Calculated properties

LuNi4P2 in P42/mnm (r2SCAN structure) was studied in r²SCAN + Boltzmann transport with a constant relaxation time (remark: this method missed its lab check on Hall coefficients for a constant mean free path), where its weak-field ordinary Hall coefficient at 295 K with the magnetic field along the a axis equals 3.76 ×10⁻¹⁰ m³/C, its ordinary part of the weak-field Hall coefficient at 295 K for H//c (RH < 0 if electron-like) equals 8.58 ×10⁻¹⁰ m³/C and its direction-averaged ordinary low-field Hall coefficient RH at 295 K (negative for electrons) equals 5.37 ×10⁻¹⁰ m³/C.
Heusler InPt2Sc (crystal structure from r2SCAN) was studied in LAK + Boltzmann transport with a constant mean free path (remark: the same calculation in r2SCAN missed its lab check; the lattice has imaginary phonons at 295 K in one or more functionals), where its low-field ordinary Hall constant at 295 K (positive if hole-like) equals 0.304 ×10⁻¹⁰ m³/C.
Within r²SCAN-D4/SMD//B3LYP-D4, the aqueous cleavage of the Si-O bond of Si(OH)2-O in the ring Si(OH)2O(Si(OH)2O)2 (a cluster model of strained SiO2) by HF (microsolvated by 3 extra waters, 1 mol/L etchant, associative route) (remark: this method missed its lab check) is found to have a Gibbs free energy of association of the separated reactants into the reactant complex at 25 °C of 2.5 kJ mol⁻¹, an activation free energy ΔG‡ from the isolated reactants to TS1 at 25 °C (H transfer with formation of the Si-F bond) of 37.9 kJ mol⁻¹, a ΔGIM relative to the sum of the isolated reactants (adduct intermediate, T = 25 °C) of 28.4 kJ mol⁻¹, a ΔG_TS2 (Si-O breaking + H transfer, T = 25 °C, relative to the free reactants) of 31.3 kJ mol⁻¹ and a Gibbs free energy of the product complex relative to the separated reactants at 25 °C of -8.9 kJ mol⁻¹.
Within r2SCAN, a Ga atom (bonded to 4 O; 3.84 Å from the defect) at interstitial H (charge -1; as H on metal; nearest metals Ga at 1.7 Å, Ga at 1.8 Å, Ga at 3.2 Å, Ga at 3.3 Å and Ga at 3.6 Å) in amorphous Ga-Zn oxide (Ga:Zn = 2:1) (remark: not checked against measurements; a learned potential made the glass; usually not the lowest form at this charge; includes a lasting rearrangement of the glass; without the cell's charged background, about 0.2 eV higher per unit of positive charge; with the core hole its sign may differ) is found to have a ΔEB(Ga 1s, initial state) with respect to the pristine-film Ga average of 0.45 eV and a ΔEB(Ga 1s, initial state) with respect to the same site in the defect-free cell of 0.13 eV.